- diffusion of the pair of substitutional B and a vacancy on Si sites along the (101) twin boundary in C54 TiSi2, a shortest, c longest: PBEsol (remark: not checked against measurements) migration barrier (along [010]) 2.05 eV, migration barrier (along [-101]) 1.61 eV, migration barrier in the easiest direction minus the bulk's 0.64 eV, migration barrier in the easiest direction minus the bulk's, plus the segregation energy -0.94 eV
- RhAl (rhodium aluminide) (Pm-3m, #221), tantalum diffusion via vacancies, substitutional on the Al site, paired with V_Al: r2SCAN (remark: not checked against measurements; activation energies built on it missed their lab check) migration barrier (in all three dimensions) 3.48 eV, top of the highest hop in which the guest moves (above the lowest guest-vacancy pair) 3.48 eV
- diffusion of the Ti self-interstitial along the Σ3 (111)[1-10] symmetric tilt grain boundary in rock-salt TiN: r2SCAN (remark: not checked against measurements) migration barrier (along [1-10]) 0.99 eV, migration barrier (along [11-2]) 0.99 eV, migration barrier in the easiest direction minus the bulk's 0.83 eV, migration barrier in the easiest direction minus the bulk's, plus the segregation energy -0.83 eV
- Si2N2O (Cmc21), Pt migration by the interstitial mechanism, path: the lowest for long-range travel along one line, charge 0: PBEsol (remark: not checked against measurements) migration barrier 0.75 eV
- diffusion of the pair of substitutional C and a vacancy on Si sites along the (110) twin boundary in MnP-type NiSi: PBEsol (remark: not checked against measurements) migration barrier (along [001]) 1.36 eV, migration barrier (along [1-10]) 1.36 eV, migration barrier in the easiest direction minus the bulk's 0.46 eV, migration barrier in the easiest direction minus the bulk's, plus the segregation energy -1.20 eV
- TaN (P-62m), Cr migration by the vacancy mechanism, on Ta's site, paired with a vacancy of Ta: optB86b-vdW on r²SCAN geometries (remark: not checked against measurements; activation energies built on it missed their lab check) migration barrier (within the (001) plane) 4.18 eV, upper bound on the migration barrier (in all three dimensions) 4.61 eV, top of the highest hop in which the guest moves (above the lowest guest-vacancy pair) 2.05 eV
- Re (rhenium) (P63/mmc, #194), sodium diffusion via vacancies, substitutional on the Re site, paired with V_Re: PBEsol on r²SCAN geometries (remark: not checked against measurements) migration barrier (within the (001) plane) 1.68 eV, upper bound on the migration barrier (in all three dimensions) 1.89 eV, top of the highest hop in which the guest moves (above the lowest guest-vacancy pair) 0.34 eV, solute-vacancy binding energy (positive if they attract) 0.49 eV
- NbC (niobium carbide) (Fm-3m, #225), Ta_i migration: RPBE on r²SCAN geometries (remark: not checked against measurements; the ideal crystal is unstable in this method) migration barrier (in all three dimensions) 0.64 eV, solution energy at the highest saddle (against bulk Ta) 10.43 eV, energy of the true interstitial above the lowest form, where it takes a host atom's site 0.41 eV, migration barrier as a true interstitial, never resting on a host atom's site 0.31 eV